[r2SCAN+rVV10] amorphous phase of Zr2Al2O7, reaction Zr-O + H2 → Zr-H + H-O of one molecule with one Zr-O bond, representative Zr–O bond of 2.17 Å, attacked Zr 7-coordinated by O, leaving O bonded to 1 Al and 2 Zr at 97° and 107° to the bond, product state (remark: a learned potential made the glass; other bonds change too; the attacked bond doesn't fully break): net Bader charge of the zirconium atom under attack = 2.58 e, QTAIM charge of the leaving O atom = -1.42 e, Bader charge on the attacking H atom of the molecule = -0.61 e, net Bader charge on the transferring H = 0.64 e